gas-phase dissociative ionization e⁻ + EtSH → CH3CH2S + H⁺ + 2 e⁻, parent molecule: ethanethiol | r2SCAN-D4//ωB97X-D3(BJ) (remark: not checked against measurements) | thermodynamic threshold (T = 0 K): 17.16 eV
F at the coincidence interface of Mo(110) with N-terminated wurtzite AlN(000-1), most stable interstitial site, one solute atom per 0.84 nm², matched at 6:5 surface cells, rotated by 19.5°, AlN strained by 1.4% and -0.6% | r²SCAN (remark: not checked against measurements; an idealized interface, with no sites tried inside the AlN) | segregation energy ΔE_seg from a bulk Mo substitutional site (negative if bound): -2.50 eV
hydroxylated wurtzite ZnO(0001) surface with 5.6 OH per nm² in bridge sites, surface O atom (bonded to H and 2 Zn; accepting an H bond from O, donating an H bond to O; 0.2 Å above the adsorbate-free surface's top heavy atom) beside the adsorbed product of the step O-ZnEt* + O3 → O-Zn(CH2CH2-OOOH)* (earlier: ZnEt2 binds at O-H and loses Et as C2H6), θ = 0.92 nm⁻² | r2SCAN ΔSCF on r2SCAN+rVV10 geometries (remark: its lab check passed, but had no case like this; the slab has an unscreened polarization field; the product may have lower forms) | final-state relaxation term in BE(O 1s) − BE(substrate O 1s): 0.97 eV
4-atom Ni cluster on bare Ti-terminated TiN(111), energetically best mounded or standing shape | GGA-PBEsol (remark: the slab's magnetism may be an artefact) | shortest Ni-Ni internuclear distance in the cluster: 2.27 Å | minimum distance to surface Ti atoms: 2.35 Å | qB(cluster): -2.32 e | net spin magnetization of the cluster by Hirshfeld partitioning: 0.1 Bohr magnetons | cluster–substrate binding energy excluding the relaxation of the detached cluster (positive = bound): 11.33 eV
wurtzite GaN (space group P63mc), Cd on Ga's site, charge -1, no free-carrier scattering, 1e20 defects/cm³, averaged over directions | HSE06 (partly with r2SCAN force constants) + T-matrix and Boltzmann transport (remark: the same calculation in r2SCAN missed its lab check on dopants that give free carriers) | lattice thermal conductivity κL at room temperature in the mass-only approximation for defect scattering: 176 W m-1 K-1
the reaction Al(Me-amd)I2* → AlI2* + Me-amd* on Al/Co-terminated CoAl(110), Me-amd: N,N'-dimethylacetamidinate | harmonic transition-state theory on RPBE//rev-vdW-DF2 (remark: an adsorbate has partly split; close to its periodic image, so may depend on the cell's size; only an estimate, as no saddle converged; further bonds break past the saddle) | log10(kf/s⁻¹) at 200 °C: -23.4 | log10(kf/s⁻¹) at 300 °C: -17.5 | log10(kf/s⁻¹) at 400 °C: -13.3
aqueous cleavage of the Si-Cl bond of Si(OSiH3)3-Cl (a cluster model of SiO2 with leftover Cl) by HF, reactants plus 3 explicit H2O, etchant conc. 1 M, direct non-adduct route | PBE0-D3(BJ)/SMD//B3LYP-D4 (remark: this method missed its lab check; the change with temperature is unreliable) | decadic logarithm of the Eyring–Polanyi rate per bond in s⁻¹ at 80 °C with etchant at 1 mol dm⁻³: 2.6
cubic SrSi₂, structure optimized with r2SCAN | r2SCAN + Boltzmann transport with a constant mean free path (remark: not checked against measurements; its Fermi surface is small, so slight doping could change this greatly; it has a gap, or nearly one, in some functional, so may be no metal) | three-axis-averaged transverse orbital Δρ/ρ(0) at Bℓ = 100 T nm (ℓ the mean free path): 5.5 % | three-axis-averaged transverse orbital Δρ/ρ(0) at Bℓ = 1000 T nm (ℓ the mean free path): 190 % | orbital Δρ/ρ (B ∥ I, three-axis average, Bℓ = 100 T nm): 0.66 % | orbital Δρ/ρ (B ∥ I, three-axis average, Bℓ = 1000 T nm): 5.9 %